DFT results

hexagonal Ca3IrIn3Ge2 (P-62m, no. 189) by r²SCAN => computed band gap including spin-orbit coupling 0.00 eV